bare Si(001) slab with the (2×1) reconstruction, band of the symmetric C-H stretch of CH3 bonded to Si (one mode per cell) at the reacting site after the step SiH3CH3(g) → SiH2CH3* + H* (at neighbouring atoms of two dimers in one row (bare Ge and bare Ge)), in-plane cell area of 2.4 nm² by rev-vdW-DF2 (remark: the product may have lower forms) -> harmonic wavenumber 2921 cm-1